formula, space group, functional, remark, net magnetization [μB/atom]
NaSrFeF6, P212121, r2SCAN+U, the magnetic order is undecided, 0.56
diamond-cubic germanium, Fd-3m, HSE06 hybrid DFT, -, 0.00
ZrPdGa2, Pnma, r2SCAN meta-GGA, -, 0.00
potassium calcium bromide (KCaBr3), Cmcm, r2SCAN meta-GGA, -, 0.00
HfFeSi, Pnma, DFT (PBEsol), -, 0.00
Ba4Fe4O11, Amm2, r2SCAN meta-GGA, -, 0.00
Co2PdTe6, P-31m, r2SCAN+rVV10, -, 0.00
CsPb2I5, I4/mcm, r2SCAN+rVV10, -, 0.00